tetragonal RhSn₂ [I4/mcm, no. 140] was studied in BLYP, where its heat of formation equals -0.16 eV/atom.